crystal  system  method  remark  O 1s BE shift vs. the defect-free film's O mean (average of 8 sites) [eV]  O 1s core-level binding energy shift relative to the O average in the defect-free film (minimum over 8 sites) [eV]  highest of 8 site-resolved oxygen 1s binding-energy shifts, with the oxygen mean in the defect-free film taken as zero [eV]
amorphous InGaZnO4 of low density (5.53 g/cm³)  hydroxyl's O at an O vacancy holding two H (charge +2)  HSE06 ΔSCF on r²SCAN geometries  a learned potential made the glass; without the cell's charged background, about 0.2 eV higher per unit of positive charge; some sites include a lasting rearrangement of the glass  1.79  1.11  2.39